First-principles data

[HSE06 on r²SCAN geometries] a-InZnO (In:Zn = 5:1), O atom (bonded to 3 In and 1 Zn; 2.99 Å from the defect) at an O vacancy (charge +2; the missing O was bonded to 3 In; nearest metals In at 2.3 Å, In at 2.5 Å, In at 3.0 Å, In at 3.6 Å and In at 3.7 Å) (remark: such values missed their lab check; a learned potential made the glass; includes a lasting rearrangement of the glass; the sign means little, as η is near 1): quadrupole coupling C_Q of ¹⁷O = 3.02 MHz
[PBE0-D3(BJ)//ωB97X-D3(BJ)] gas-phase dissociative ionization e⁻ + Pt(CO)2(PMe3) → Pt(CO)(PMe3)⁺ + CO + 2 e⁻ (remark: not checked against measurements): thermochemical threshold energy at 0 K = 8.50 eV
[r²SCAN on HSE06 geometries] wurtzite GaN (P63mc), Pd on Ga's site, charge 0, spin 3/2, about C3v symmetry, nucleus: Ga with 4 N at 1.94 to 1.95 Å, 3.21 Å from the atom with the most spin, mean of 3 alike (remark: the isotropic part lacks core polarization; in a test radical the isotropic part was over 25% off the all-electron value): isotropic ⁶⁹Ga hyperfine coupling a = -9.49 MHz, axial ⁶⁹Ga hyperfine coupling b (A∥ = a + 2b) = 0.78 MHz
[r²SCAN] Si (silicon) (Fd-3m), molybdenum replacing silicon at the Shockley partial of 90° character, Burgers vector 1/6⟨112⟩, line along ⟨110⟩, glide plane (111), core structure: glide set, with the single-period reconstruction, one defect per 15.4 Å of line: distance from Mo to its nearest atom (at the core, charge -1) = 2.31 Å, Löwdin charge of Mo (at the core, charge -1) = 0.25 e, Hirshfeld moment of Mo (at the core, charge -1) = 0.78 μB, distance of its best site from the core's centre (charge -1) = 1.7 Å, excess Voronoi volume of its best site in the clean core (charge -1) = 1.1 %
[DD-PBE0 on HSE06 geometries] β-Ga2O3 (C2/m), Be on Ga's site next to Ti on Ga's site, charge +1, spin 1/2, on the Ga site with 4 O at a mean 1.84 Å and the Ga site with 6 O at a mean 2.00 Å, about Cs symmetry, nucleus: Ga with 4 O at 1.83 to 1.88 Å, 3.35 Å from the atom with the most spin, mean of 2 alike (remark: the isotropic part lacks core polarization): isotropic ⁶⁹Ga hyperfine coupling a = -3.06 MHz, axial ⁶⁹Ga hyperfine coupling b (A∥ = a + 2b) = 0.42 MHz
[DD-PBE0 on HSE06 geometries] C (carbon) (Fd-3m), substitutional Be dopant, charge +1, spin 3/2, about Td symmetry, nucleus: C with 4 C at 1.53 to 1.54 Å, 5.05 Å from the atom with the most spin, mean of 12 alike: isotropic ¹³C hyperfine coupling a = 0.49 MHz, axial ¹³C hyperfine coupling b (A∥ = a + 2b) = 0.54 MHz, net spin on the atom (in its Voronoi cell) = 0.010 electrons
[GGA-PBEsol] hydroxylated α-cristobalite SiO2(101) (single silanols, 4.9 OH/nm²), band of the bend of OH bonded to Si (mixed with the Si-O stretch of OH bonded to Si; motion of the slab's own bonds; the lower in wavenumber of 2 such; 2 modes per cell) at the reacting site before the step O-HfCl3* + Me2NNH2 → O-HfCl2(NHNMe2)* + HCl (earlier: HfCl4 binds at O-H and loses Cl as HCl), 1.6 nm² cell (remark: such values missed their lab check in r2SCAN+rVV10; less sure, as it couples to atoms that were held): harmonic wavenumber (intensity-weighted mean) = 843 cm-1
[binary-encounter-Bethe (BEB) theory on Hartree-Fock orbitals with an ωB97M-V threshold] gaseous WF6(thf), name: hexafluoro(tetrahydrofuran)tungsten (remark: not checked against measurements): electron-impact ionization rate coefficient (Maxwellian electrons, kT = 2 eV) = 8.2e-17 m³/s, electron-impact ionization rate coefficient (Maxwellian electrons, kT = 3 eV) = 1e-15 m³/s, electron-impact ionization rate coefficient (Maxwellian electrons, kT = 5 eV) = 1.1e-14 m³/s, electron-impact ionization rate coefficient (Maxwellian electrons, kT = 10 eV) = 8.1e-14 m³/s
[r²SCAN] β-silicon carbide, P–C defect pair (P_Si–C_Si), 3C polytype, charge +1, Cs symmetry, atom: the defect's P, with 4 C as neighbours: on-site force constant (stiffest axis, with all other atoms held) = 30.9 eV/Å², on-site force constant (middle axis, with all other atoms held) = 29.8 eV/Å², on-site force constant (softest axis, with all other atoms held) = 26.3 eV/Å²
[PBEsol on r²SCAN geometries] RhAl (rhodium aluminide) (Pm-3m), vacancy-assisted Ga migration, on Al's site, paired with a vacancy of Al (remark: not checked against measurements): solute-vacancy binding energy (positive if they attract) = 0.11 eV
[ωB97M-V/SMD//B3LYP-D4] water attack on the Si-H bond of the SiH2(GeH3)-H cluster (model for SiGe), aided by NH3, in aqueous solution, 3 further explicit waters, etchant at 1 mol/L, associative path (remark: this method missed its lab check): gas-phase electronic part of the Gibbs energy barrier at 25 °C = 33.3 kJ/mol, continuum solvation part of the Gibbs energy barrier at 25 °C = 15.6 kJ/mol, zero-point part of the Gibbs energy barrier at 25 °C = -2.0 kJ/mol, thermal enthalpy part of the Gibbs energy barrier at 25 °C = -1.5 kJ/mol, entropic (-TΔS) part of the Gibbs energy barrier at 25 °C = 52.4 kJ/mol
[HSE06 on r²SCAN geometries] amorphous 1:3:6 indium-gallium-zinc oxide, O atom (bonded to 2 Ga and 1 Zn; 3.96 Å from the defect) (the lower in coupling of 2 such) at interstitial H (charge -1; as a hydroxyl; nearest metals Ga at 2.5 Å, Zn at 2.5 Å, In at 3.0 Å, In at 3.0 Å and Ga at 3.0 Å) (remark: such values missed their lab check; a learned potential made the glass; it may ionize in a larger cell; metals trap two of the electrons, and in HSE06 such forms are almost never as stable as charge +1): quadrupole coupling C_Q of ¹⁷O = 5.58 MHz
[rev-vdW-DF2] H2O* dissociation into OH* + H* on the Rh(111) surface at an acac coverage of 1.9 nm⁻², 1.57 nm² cell, acac: acetylacetonate: O-H distance in the transition state (breaking bond) = 1.62 Å, magnitude of the transition state's imaginary frequency (rigid slab) = 386 cm-1, net Bader charge on the adsorbate in the transition state = -0.30 e, zero-point correction to the forward barrier = -0.20 eV
[r²SCAN] AlAs (aluminum arsenide) (F-43m), under a constant hydrostatic pressure of 8 GPa, in shear on (111) along [11-2], other stresses relaxed, stress and strain counted from the hydrostatic state (remark: not checked against measurements): ideal shear strength (first peak of the true stress) = 4.94 GPa, engineering shear strain at the peak stress = 31.5 %
[PBE0-D3(BJ)/SMD//B3LYP-D4] wet-chemical scission of the hafnium silicate model compound Hf(OSiH3)2(OH)–OSiH3 at its Hf–O bond by aqueous H2O2 along a pathway that conserves the O–O bond, 3 further explicit waters, etchant at 1 mol/L, an alternative to the lowest path found, a path on which the metal first binds the new group (remark: this method missed its lab check; the metal has fewer neighbors than in many solids, so may react far more easily than its film; the metal may hold too few waters; ωB97M-V's barriers on metals are below measured ones; forms with a further bridge, which can be much lower, were left out): Gibbs energy barrier at 25 °C (largest rise from the reactants or any minimum reached first) = 54.0 kJ/mol
[transition-state theory on r²SCAN+rVV10] vitreous Hf2Si2O5N2, reaction Hf-O + H2 → Hf-H + H-O of one molecule with one Hf-O bond, at one 2.11 Å bond picked as typical, with the attacked Hf bonded to 4 O and 2 N, and the leaving O to 1 Si and 2 Hf at angles of 97° and 100° to the bond (remark: not checked against measurements; a learned potential made the glass; other bonds change too; may be several orders of magnitude too high; the search is unsure in glasses with a metal; includes the molecule's move from another atom, where it may react more easily; no tunnelling or back reaction): log10 of the rate constant in s⁻¹ (once the molecule is beside the bond, 25 °C) = -24.5
[LAK with a full core hole on r²SCAN geometries] a-InGaO (In:Ga = 2:1), O atom (neighbours Ga at 1.91 Å (which has 4 O), In at 2.12 Å (5 O), In at 2.21 Å (5 O), In at 2.31 Å (6 O); 2.32 Å from the defect) at an O vacancy (charge 0; the missing O was bonded to 4 In; nearest metals In at 1.7 Å, In at 1.9 Å, In at 2.3 Å, In at 2.4 Å and Ga at 3.5 Å), 1 eV broadening, energy scale calibrated to ZnO's measured peak (remark: such values missed their lab check; a learned potential made the glass; it may ionize in a larger cell): onset of the O K-edge absorption (where the cross-section reaches 0.25 Mb) = 531.52 eV, centroid of the O K-edge absorption (over 528 to 548 eV) = 538.59 eV, peak energy of the O K-edge absorption (1st of 3 peaks) = 534.4 eV, peak energy of the O K-edge absorption (2nd of 3 peaks) = 537.8 eV, peak energy of the O K-edge absorption (3rd of 3 peaks) = 539.9 eV
[PBEsol ΔSCF on r²SCAN+rVV10 geometries] hydroxylated wz-ZnO(0001) (5.6 μ-OH nm⁻²), Cl atom (bonded to Zn of the surface; accepting an H bond from O) of reacted SiHCl3 (split into Cl2HSi (on O) and Cl (on Zn)), coverage 0.92 per nm² (remark: not checked against measurements; the slab has an unscreened polarization field; other products may be lower): core-level Cl 2p3/2 binding-energy shift (relative to Cl bonded to Si in gaseous SiHCl3) = -5.27 eV
[GGA-PBEsol] Sc/P co-substituted Pca2₁ HfO2 (Sc on 6.25% of cation sites, P on 6.25% of cation sites), stress-free, one quasi-random Hf28Sc2P2O64 cell, single domain, axis 1 the long one and 3 along the polarization as counted from fluorite (remark: not checked against measurements): piezoelectric constant e33 = -1.34 C/m², piezoelectric constant e31 = -1.48 C/m², piezoelectric constant e32 = -1.62 C/m², piezoelectric constant e15 = -0.33 C/m², piezoelectric constant e24 = 0.86 C/m²
[HSE06 + transition-state theory with r²SCAN prefactors] H_i in a-In-Al-Zn-O (In:Al:Zn = 3:1:2), mean over sites (remark: a learned potential made the glass; not checked against measurements; in r2SCAN it would probably ionise first at some sites): log10 of the lowest-barrier hop's rate per second (charge -1, H moves among the metals, at 100 °C) = 2.9, log10 of the lowest-barrier hop's rate per second (charge -1, H moves among the metals, at 250 °C) = 5.8, log10 of the lowest-barrier hop's rate per second (charge -1, H moves among the metals, at 400 °C) = 7.4
[r²SCAN molecular dynamics] MoS2 (molybdenum disulfide), PKA on the Mo sublattice, 2H polytype, bonded to 6 S, 150-atom cell at 0 K, at r2SCAN+rVV10's lattice, kicked about 3° off [10-10], 65° from pointing at a bonded neighbour, on a line that passes 1.4 Å from the Mo atom 2.8 Å ahead: farthest excursion of the struck atom (after a recoil of 6.91 eV) = 0.89 Å, farthest excursion of the struck atom (after a recoil of 11.9 eV) = 1.68 Å, farthest excursion of the struck atom (after a recoil of 14.3 eV) = 1.77 Å, farthest excursion of the struck atom (after a recoil of 17.2 eV) = 1.89 Å, farthest excursion of the struck atom (after a recoil of 20.6 eV) = 2.02 Å, farthest excursion of the struck atom (after a recoil of 24.8 eV) = 2.19 Å
[harmonic transition-state theory on r²SCAN+rVV10//rev-vdW-DF2] splitting of surface-bound CH3CH(CH3)OH into surface-bound CH3CH(CH3)O and H on the ruthenium (0001) surface already carrying 1.9 cyclopentadienyl ligands per square nanometer, 1.59 nm² cell (remark: the same calculation in rev-vdW-DF2 missed its lab check on clean surfaces' barriers; may be too fast, as any rise to the separated fragments isn't counted): log10 of the forward rate constant in s⁻¹ (200 °C) = 8.7, log10 of the forward rate constant in s⁻¹ (300 °C) = 9.4, log10 of the forward rate constant in s⁻¹ (400 °C) = 10.0
[r²SCAN with half a core hole] amorphous 2:1:2 indium-gallium-zinc oxide, O atom (neighbours Ga at 1.90 Å (which has 4 O), Zn at 2.02 Å (4 O), In at 2.13 Å (5 O), In at 2.32 Å (5 O); 1.67 Å from the defect) at an O vacancy (charge +2; the missing O was bonded to 2 In, 1 Ga and 1 Zn; nearest metals Ga at 1.6 Å, Zn at 2.1 Å, In at 2.6 Å, In at 2.8 Å and Zn at 3.4 Å) (remark: such values missed their lab check; a learned potential made the glass): shift of the onset of the O K-edge absorption (relative to the same atom without the defect) = 0.14 eV, shift of the centroid of the O K-edge absorption (relative to the same atom without the defect) = -0.18 eV
[r²SCAN+rVV10] amorphous InGaZnO4, reaction Zn-O + CH3OH → Zn-OCH3 + H-O of one molecule with one Zn-O bond, at one 2.05 Å bond picked for a low transition state, with the attacked Zn bonded to 4 O, and the leaving O to 2 Ga and 2 Zn at angles of 99°, 113° and 126° to the bond (remark: this method missed its lab check on reaction energies; a learned potential made the glass; other bonds change too; the search is unsure in glasses with a metal; the molecule falls apart with no barrier): free energy of reaction (each gas at 1 bar, 25 °C) = 1.25 eV, free energy of reaction (each gas at 1 bar, 400 °C) = 2.01 eV, free energy of reaction (each gas at 1 bar, 900 °C) = 2.99 eV